| Compound | Symmetry | Case | Theory | Remark | Result |
|---|---|---|---|---|---|
| GaAlB₂P₄ | Pm, #6 | - | DFT (r2SCAN) | without LO-TO splitting | highest-frequency Γ mode without LO–TO splitting 720 cm^-1 |
| PtCu | P4/mmm, #123 | - | DFT (r2SCAN) | - | ρ0λ within the basal plane 6.233 10⁻¹⁶ Ω m²; ρλ along the c-axis 9.035 10⁻¹⁶ Ω m² |
| ZrZnGa₂ | P4/mmm, #123 | under an applied pressure of 1.5 GPa | WC | - | mean density of states in a window of roughly ±0.2 eV centred on EF 0.246 states/eV per atom; mean magnitude of the group velocity on the Fermi surface 8.959 10⁵ m/s |
| Li₂YSbTeSe₃ | Pm, #6 | - | rMGGAC | - | average electron effective mass 0.38 mₑ |
| Sc₂Ti₄C₃ | C2/m, #12 | - | DFT (r2SCAN) | - | lowest zone-center optical phonon frequency (negative if imaginary) 172.2 cm^-1 |
| LaRuSi₃ | I4mm, #107 | - | DFT (PBEsol) | - | lowest zone-center optical phonon frequency (negative if imaginary) 138.5 cm^-1 |
| Mg₂ZnO₃ | Immm, #71 | under an applied pressure of 8 GPa | DFT (r2SCAN) | - | average volume per atom 9.0 A^3/atom |
| SrVP2O8 | C2/m | - | DFT (r2SCAN) | - | lowest zone-center optical phonon frequency (negative if imaginary) 41.28 cm^-1 |